r2SCAN gives Cu2WMoO8 [P-1] a formation energy of -1.72 eV per atom. HSE06 predicts that Ba3Ca4H12BrCl [P-6] has a theoretical band gap of 3.75 eV.